DFT results

Formula & Symmetry & System & Theory & Remark & Result \\
\hline
a-In-Zn-O (cation ratio In:Zn = 1:2) & - & O atom (bonded to 1 In and 3 Zn; 3.65 Å from the defect) at interstitial H (charge -1; as a hydroxyl; nearest metals Zn at 2.5 Å, Zn at 2.5 Å, In at 2.7 Å, In at 2.9 Å and Zn at 3.0 Å) & r2SCAN & such values missed their lab check; a learned potential made the glass; it may ionize in a larger cell; metals trap two of the electrons, and in HSE06 such forms are almost never as stable as charge +1; includes a lasting rearrangement of the glass; the sign means little, as η is near 1 & oxygen-17 quadrupolar coupling C_Q 1.61 MHz; η$_Q$ 0.91 \\
Si$_2$CN$_4$ & Aea2, No. 41 & Zn$_{Si}$ & r2SCAN & - & shortest Zn–N bond length, q = -1 1.93 Å; magnitude of the Zn displacement from its lattice site for defect charge -1 0.12 Å; shortest Zn–N bond length, q = -2 1.94 Å; magnitude of the Zn displacement from its lattice site for defect charge -2 0.21 Å \\
gas-phase ligand exchange Co(tmeda)Cl2 + Al(CH3)3 → Co(tmeda)(CH3)Cl + Al(CH3)2Cl & - & tmeda: tetramethylethylenediamine & PW6B95-D3(BJ)//ωB97X-D3(BJ) & not checked against measurements & enthalpy change from reactants to products at 298 K 31.6 kJ/mol \\
rock salt Al0.75Sc0.25N with Ca on 4.17% of the cation sites and Hf on 4.17% of the cation sites & - & stress-free, one quasi-random Al32Sc12Hf2Ca2N48 cell & PBEsol & not checked against measurements & lattice constant a 4.232 Å \\
C_Si–H complex near the interface between SiO$_2$ and the polar faces of 4H-SiC & - & 3.8 Å deep in 4H-SiC, interface 2, C-face (000$\bar{1}$) 4H-SiC/SiO$_2$ & r2SCAN & one site in one model; not checked against measurements & E$_b$ vs. free H atom (E$_F$ = E$_c$ of 4H-SiC, > 0 if bound) 2.31 eV \\
adsorbate-free (111) surface of CoSi$_2$ with Si/Co/Si as its top three atomic layers & - & In atom (in CH3In; bonded to C, and to 3 Si and 3 Co of the surface) of reacted InMe3 (split into CH3In (on Co and Si), CH3 (on Co and Si) and CH3 (on Si)), 0.91 nm⁻² coverage & r2SCAN+rVV10 & other products may be lower & internuclear distance of the indium-carbon bond 2.16 Å; min. In-Si bond length (to surface) 2.71 Å; maximum In–Si bond distance to the substrate 2.73 Å; min. In-Co bond length (to surface) 2.90 Å; maximum In–Co bond distance to the substrate 3.05 Å; height z (z = 0 at the top heavy atom of the adsorbate-free surface) 1.5 Å \\
W-doped MgZnO$_2$ (Pmc2₁), 6.25% W_Zn, 1.3×10²¹ cm⁻³ & - & ordered alloy, periodic array of neutral dopants, at the undoped r2SCAN lattice, site symmetry 1, no spin-orbit coupling & TASK on r2SCAN geometries & not checked against measurements; another form is close in energy, and other methods may prefer it; the conduction band edge is ill-defined & energy shift upon doping of the lowest majority-spin level of the split conduction band minimum -2.016 eV; spectral weight of the lowest level arising from conduction-band-edge splitting in the majority-spin channel 14 %; energy shift upon doping of the second-lowest majority-spin level of the split conduction band minimum -1.881 eV; spectral weight of the second-lowest component of the split conduction band edge, spin majority 8 %; majority-spin ΔE$_{CB}$ of the third-lowest split conduction band edge level on doping 0.453 eV; percentage spectral weight of the third-lowest split CBM level, majority-spin channel 67 % \\
amorphous InGaZnO_x (In/Ga/Zn molar ratio 2/3/1) & - & O atom (bonded to 1 In and 2 Ga; 3.10 Å from the defect) at an O vacancy with one H 2.1 Å away (charge -1; as H on metal; the missing O was bonded to 1 In and 2 Ga; the metals nearest to the vacant site are Ga at 1.6 Å, Ga at 1.6 Å, In at 2.3 Å, Ga at 3.5 Å and Ga at 3.8 Å) & r2SCAN & not checked against measurements; a learned potential made the glass; metals trap two of the electrons, and in HSE06 such forms are almost never as stable as charge +1; without the cell's charged background, about 0.2 eV higher per unit of positive charge; with the core hole its sign may differ & ΔE$_B$(O 1s, initial state) with respect to the pristine-film O average 0.08 eV; O 1s binding energy shift without final-state effects, relative to the same atom in the absence of the defect -0.17 eV \\